Computed values

r²SCAN on r²SCAN+rVV10 geometries predicts that a surface Zn atom (bonded to 3 O, and to S of the adsorbate; 1.5 Å below the adsorbate-free surface's top heavy atom; one of 2 alike) beside reacted H2S (split into SH (on Zn) and H (on O)) on pristine surface of amorphous InGaZnO₄ (at a coverage of 0.86/nm²) (remark: one small patch, and a learned potential made the glass; other products may be lower) has a Q_Bader of Zn (ground state) of 1.21 e and a Zn Bader charge (core-hole state, incl. hole charge) of 1.77 e.